formula	system	theory	remark	²⁹Si A-tensor principal component of least magnitude [MHz]	middle principal silicon-29 HFC value by magnitude [MHz]	silicon-29 hyperfine interaction along the principal axis of strongest coupling [MHz]
c-silicon	Zn–H defect pair (Zn<sub>Si</sub>–H<sub>i</sub>), charge 0, spin 1/2, about C1 symmetry, nucleus: Si with 3 Si at 2.32 to 2.36 Å and 1 Zn at 2.37 Å, 4.0 Å from the atom with the most spin	HSE06 hybrid DFT	probably depends on the cell's size; the isotropic part lacks core polarization	-18.1	-19.3	-75.0